Calculated properties

TaIrSi (space group Pnma), gallium-on-silicon substitution, dopant: Ga, 12.5%; GGA-PBE; electronic density of states near the Fermi level (within about 0.4 eV) 0.356 states/eV per atom